tetragonal Sc4ZrRh5 [No. 123] / DFT-r2SCAN / interband ε2 (0.5 eV): 73 / interband ε2 (0.75 eV): 43 / interband ε2 (1 eV): 29 / interband ε2 (1.25 eV): 22 / interband ε2 (1.5 eV): 16 / interband ε2 (2 eV): 11